DFT (r2SCAN) run on monoclinic HfO2 in P21/c, interstitial N, net spin 1 μB at charge +2 and 0 μB at charge +1 (remark: such values missed their lab check) finished: effective phonon energy at charge +2, +2/+1 configuration coordinate = 29 meV, Franck–Condon energy EFC in final charge state +1, from the ground-state geometry of initial charge state +2 = 2.01 eV, S (q = +1, from the q = +2 geometry) = 40, effective phonon energy at charge +1, +2/+1 configuration coordinate = 47 meV, luminescence band width at 0 K for capture of an electron by the defect with charge +2 = 0.48 eV
rev-vdW-DF2 run on reaction NiCp2(g) + 1/2 Si2H6(g) → NiSi(s) + 2 CpH(g) + 1/2 H2(g) (remark: this method missed its lab check, putting depositions too far uphill) finished: ZPE-uncorrected reaction energy (electronic energies only) = -2.18 eV, Gibbs free energy of reaction at 200 °C and 1 bar partial pressure of each gas = -2.65 eV, Gibbs free energy of reaction at 300 °C and 1 bar partial pressure of each gas = -2.77 eV, Gibbs free energy of reaction at 400 °C and 1 bar partial pressure of each gas = -2.88 eV
transition-state theory on r2SCAN+rVV10 (no better than guessing on published processes) run on bare Ru(0001) against SiOCH (modelled by methylated amorphous SiO2 with 2.8 Si-CH3 and 1.4 OH per nm²), initial uptake of tricarbonyl(trimethylenemethane)ruthenium after the inhibitor trimethoxy(propyl)silane (100 Pa; a layer with a one-molecule gap in each cell wherever it stays), precursor at 10 Pa (remark: this method missed its lab check on sticking probabilities; first steps on ideal surfaces, not a film's selectivity; one patch of a glass that a learned potential made; the limits are for a further step that takes 1 s or no time; the slab may have a lower form; this approach missed its lab check on selectivity; uptake on Ru(0001) may be too high; uptake on SiOCH may be too low) finished: lower limit of the common logarithm of the Ru(0001)-to-SiOCH uptake-rate ratio at 250 °C = 9.7, lower limit of the common logarithm of the Ru(0001)-to-SiOCH uptake-rate ratio at 350 °C = 8.9, log10(uptake rate on Ru(0001) / uptake rate on SiOCH) at 250 °C, upper limit = 11.1, log10(uptake rate on Ru(0001) / uptake rate on SiOCH) at 350 °C, upper limit = 12.2
HSE06 on r2SCAN geometries run on non-crystalline In–Ga–Zn oxide with [In]:[Ga]:[Zn] = 4:2:3, O atom (bonded to 3 In and 1 Zn; 2.90 Å from the defect) at an O vacancy holding one H (charge +1; as H on metal; the missing O was bonded to 1 In, 1 Ga and 2 Zn; nearest metals Zn at 1.8 Å, Zn at 2.1 Å, In at 2.5 Å, Ga at 2.9 Å and Zn at 3.4 Å) (remark: such values missed their lab check; a learned potential made the glass) finished: ¹⁷O QCC (C_Q) = 3.26 MHz
one-shot HSE06 on r2SCAN+rVV10 orbitals and geometries run on slab model of the orthorhombic Pca21 Hf0.5Zr0.5O2 (111) surface (free-standing, 2 cation layers), polar axis c, Hf and Zr in alternate planes, with 4 H2O taken up on each face and 1 × (H⁺ taken off on the positive face and H⁺ added on the negative face) per 45 Å² cell (remark: not checked against measurements; some molecules are loosely bound and turn easily; sensitive to the arrangement of H) finished: change in ionization potential relative to the bare film (from the bulk VBM, averaged over both surfaces) = -1.59 eV
LAK on r2SCAN geometries run on non-crystalline In–Ga–Zn oxide with [In]:[Ga]:[Zn] = 2:1:1, O atom (bonded to 4 In at 2.13 to 2.40 Å), defect-free, quenched sample 7 (remark: such values missed their lab check; a learned potential made the glass) finished: ¹⁷O QCC (C_Q) = 1.17 MHz
rev-vdW-DF2//r2SCAN+rVV10 run on initially bare InP(110), after adsorbing 8.2 Cl per nm², removal of one surface atom as InCl(g), 1.47 nm² cell (remark: not checked against measurements; a rebuilt layer, which a real surface needn't reach; an upper bound) finished: minimum removal energy over the sites sampled, any ligands coming from the surface = 1.45 eV
DFT (r2SCAN) run on amorphous InGaZnO4, In atom (bonded to 6 O; 2.70 Å from the defect) at interstitial H (charge +1; as a hydroxyl; nearest metals Zn at 2.2 Å, Ga at 2.4 Å, In at 2.7 Å, Ga at 2.8 Å and In at 2.9 Å) (remark: such values missed their lab check, which had only other elements; a learned potential made the glass) finished: ¹¹⁵In nuclear quadrupole coupling constant (C_Q) = 182 MHz, EFG asymmetry parameter η = 0.28
optB88-vdW//rev-vdW-DF2 run on the reaction SiH4* + F* → SiH3* + HF* on W(110) (remark: not checked against measurements) finished: reaction energy E_rxn, non-interacting separate adsorbates = 1.29 eV
r2SCAN-D4/SMD//B3LYP-D4 with no outer waters run on aqueous conversion of [CaCl(OH)(H2O)5] (distorted pentagonal bipyramidal, singlet) to [CaCl(OH)(H2O)3] (trigonal bipyramidal, singlet), balanced by liquid water (remark: not checked against measurements) finished: change in standard Gibbs free energy at 25 °C = 17.4 kJ/mol
optB88-vdW//rev-vdW-DF2 run on MoF6 adsorbed on Mo(110) (remark: the same calculation in rev-vdW-DF2 missed its lab check; an adsorbed state has a lower form, perhaps behind a barrier) finished: E_ads (negative if bound) = -2.81 eV, E_form (ref. Mo(s), HF(g), H2(g)) = -4.68 eV
DFT (r2SCAN) run on amorphous InZnO_x (In/Zn = 1/3), In atom (bonded to 5 O; 2.03 Å from the defect) at an O vacancy (charge +2; the missing O was bonded to 3 In and 1 Zn; nearest metals In at 2.0 Å, In at 2.2 Å, In at 2.6 Å, Zn at 2.8 Å and Zn at 2.9 Å) (remark: such values missed their lab check, which had only other elements; a learned potential made the glass; includes a lasting rearrangement of the glass) finished: ¹¹⁵In nuclear quadrupole coupling constant (C_Q) = -315 MHz, EFG asymmetry parameter η = 0.78